crystal & space group & case & theory & remark & result \\
\hline
aluminum (Al) & Fm$\bar{3}$m & P interstitial, minimum-energy position, P with 6-fold Al coordination, matrix Al forced off lattice sites, for PH$_3$ decomposing to dissolved P and free H$_2$ & r²SCAN & not checked against measurements & dissolution energy neglecting zero-point vibrations 2.65 eV; heat of solution with zero-point correction 2.47 eV \\
the reaction NiCp(NO)(g) + 2 SiH3N(CH3)2(g) → NiSi2(s) + CpH(g) + 2 CH3NCH2(g) + 7/2 H2(g) + NO(g) & - & - & CCSD(T) with measured sublimation enthalpies and rev-vdW-DF2's formation energy of the solid & - & ΔH$_r$ at 298 K 1.94 eV \\